DFT results

TiCl2 (space group Fm-3m)
functional: DFT (PBEsol)
V/N: 19 Å3/atom